Calculated properties

According to BEEF-vdW, orthorhombic Sn₃Si₂C₃ (Fmm2, no. 42) has a mean atomic volume of 18.4 Å^3/atom.

At the PET-OMat-S (machine-learned potential) level, triclinic LaNiO₄ (P-1, no. 2) (-1% axial strain in the [001] direction) shows a lowest zone-center optical phonon frequency (negative if imaginary) of 94.65 cm-1.

According to r2SCAN, TaVWSi6 (Fmm2) has an E_form of -0.35 eV atom⁻¹.

According to SCAN, tetragonal PdPtGe (P4/nmm, no. 129) (cell parameters taken from PdNiGe) has a DOS near EF (about ±0.2 eV) of 0.134 states/eV per atom.

According to WC, tetragonal Zr₅Co₄Cu (P4/mmm, no. 123) has a DOS near EF (about ±0.2 eV) of 1.128 states/eV per atom.

According to optB88-vdW, monoclinic Sb₄O₂S₂TeSe (Cm, no. 8) (+2% axial strain in the [010] direction) has a computed band-gap energy of 0.84 eV.

At the CHGNet 0.3.0 (machine-learned potential) level, cubic Au₂AgZn (Fm-3m, no. 225) (under an applied pressure of 16 GPa) (remark: without LO-TO splitting) shows a highest Γ-point phonon frequency of 152 cm-1.

At the r2SCAN level, Gd3KNa2S6 (C2/m) (remark: doubtful) shows a conduction-band effective mass of 0.54 m₀.

According to LDA, trigonal Mg₂SrS₃ (P-3m1, no. 164) has a Debye temperature from elastic constants of 447.2 K.

According to HSE06, Ta4N3 (I4/mmm) (+2.4% uniaxial strain along [001], other dimensions held) (remark: without LO-TO splitting) has a highest Γ-point phonon frequency of 574 cm-1.

According to Stillinger-Weber (force field), rhombohedral Hg₃ZnS₄ (R3m, no. 160) has a mean atomic volume of 23.7 Å^3/atom.

According to HSEsol, tetragonal LiCuInAlTe₄ (I-4, no. 82) (+2% axial strain in the [110] direction) has a computed minimum direct band gap of 2.000 eV.

At the r2SCAN level, tetragonal Ca₂SbH (P4/nmm, no. 129) shows a reciprocal of the direction-averaged inverse hole effective mass of 0.465 m₀.

According to optPBE-vdW, tetragonal Au₂ZnGeTe₄ (I-4, no. 82) has a mean atomic volume of 31.4 Å^3/atom.

At the PBEsol level, orthorhombic Ba₂ZnCd₃Ge₄ (C222, no. 21) (cell parameters taken from Ba₂MgCd₃Ge₄) shows a computed band-gap energy of 0.00 eV.

At the HSE06 level, rhombohedral TiSn₃S₅Se₃ (R3m, no. 160) shows a computed band-gap energy of 1.02 eV.

At the r2SCAN level, tetragonal CaLiPb (I4/mmm, no. 139) shows a DOS near EF (about ±0.2 eV) of 0.607 states/eV per atom.

At the HSE06 level, orthorhombic MgZrCo (Cmcm, no. 63) shows a mean atomic volume of 18.4 Å^3/atom.

According to HSE06+D3(BJ), monoclinic HfSe₂Br₂ (C2/m, no. 12) has a computed band-gap energy of 1.82 eV.

At the r2SCAN level, trigonal SrLaAg₂Sn₂ (P-3m1, no. 164) shows a mean atomic volume of 27.8 Å^3/atom.

At the PBEsol level, trigonal ZnHg₂SeTe₂ (P3m1, no. 156) shows a mean atomic volume of 30.4 Å^3/atom.

At the vdW-DF2 level, RaSr2Se3 (P-3m1) (+2% biaxial strain in the (11-20) plane) shows a computed minimum direct band gap of 2.191 eV.

According to r2SCAN, monoclinic In₄NSbPAs (Cm, no. 8) has a mean atomic volume of 25.3 Å^3/atom.

According to DD-PBE0, CsBiF4 (P4/mmm) has a computed minimum direct band gap of 7.944 eV.

At the MACE-MPA-0 (machine-learned potential) level, cubic RbSrMg₄ (F-43m, no. 216) shows a mean atomic volume of 33.6 Å^3/atom.

According to PBEsol, orthorhombic Co₄HfNbSi₄ (Cmmm, no. 65) has a mean atomic volume of 12.7 Å^3/atom.

According to LDA, GaAlPAs (R3m) (-3% uniaxial strain along [0001]) has a strain-induced change in total energy of 8.888 meV atom⁻¹ and a uniaxial stress (+ tensile, − compressive) of -4.431 GPa.

According to PBEsol, trigonal MgZn₂S₂Se (P3m1, no. 156) (+1% (0001) biaxial strain) has a lowest zone-center optical phonon frequency (negative if imaginary) of 54.05 cm-1, a directionally averaged lattice thermal conductivity κL at 300 K of 12.68 W m-1 K-1, a κL perpendicular to c at 300 K of 14.11 W m-1 K-1, a lattice thermal conductivity in the c direction at 300 K of 9.816 W m-1 K-1 and a mean phonon thermal conductivity κph at 300 K, excluding phonon-isotope scattering of 13.26 W m-1 K-1.

At the r2SCAN level, orthorhombic InSb (Cmcm, no. 63) (+2.4% (010) biaxial strain) shows a DOS near EF (about ±0.4 eV) of 0.399 states/eV per atom, a strain-induced change in total energy of 7.210 meV atom⁻¹ and a mean in-plane stress (negative in compression) of 1.486 GPa.

According to LDA, orthorhombic CrB₄ (Immm, no. 71) (+1.6% biaxial (001) strain at constant perpendicular cell length) has a DOS near EF (about ±0.2 eV) of 0.134 states/eV per atom.

At the HSE06+D3 level, hexagonal TeAsCl (P6₃mc, no. 186) (-2.4% axial strain in the [1-100] direction) shows a computed band-gap energy of 1.85 eV.

According to DD-r2SCANH, tetragonal Ag₂CdZrS₄ (I-42m, no. 121) (-1% (100) biaxial strain) has a computed minimum direct band gap of 2.900 eV.